According to optB88-vdW on rev-vdW-DF2 geometries, an ordered monolayer of the carboxylic acid C12H24O2 (R-COOH → RCOO* + ½ H2, R = undecyl) on W(110) (clean surface) (remark: not checked against measurements; a small difference, which magnifies errors) has a grafting energy per additional molecule between grafting densities of 4.04 and 4.72 nm⁻² (negative = favourable) of -3.9 eV.

At the scalar-relativistic PBE0 level, an isolated pair of neutral Sc and La atoms (lowest electronic state found, relative to the separate atoms) (remark: not checked against measurements) shows an E$_{int}$ at R = 2.2 Å of -0.872 eV and an E$_{int}$ at R = 2.4 Å of -1.281 eV.

At the DLPNO-CCSD(T)/CBS//B3LYP-D4 plus ωB97M-V/SMD solvation level, the cleavage of the Si–F bond in Si(OH)$_{3}$-F by aqueous NH$_{3}$ (3 added explicit waters, c(etchant) = 1 mol/L, along the associative path) (remark: this method missed its lab check) shows a ΔG‡(25 °C, largest rise from reactants or any earlier minimum) of 82.2 kJ/mol and a log10 of the pseudo-first-order Eyring rate constant per bond in s⁻¹ at 25 °C and 1 mol/L etchant of -1.6.

According to r2SCAN meta-GGA, orthorhombic Pca2_1 Hf$_{0.5}$Zr$_{0.5}$O$_{2}$ with Gd and Si on 12.5% and 6.25% of the cation sites and compensating V_O on 3.12% of the O sites (zero stress, one Hf$_{13}$Zr$_{13}$Gd$_{4}$Si$_{2}$O$_{62}$ special quasirandom structure (SQS)) (remark: not checked against measurements; a more distorted form of the stress-free polar phase is lower) has a unit-cell edge length a of 5.270 Å, a lattice constant b of 5.099 Å and a cell parameter c of 5.128 Å.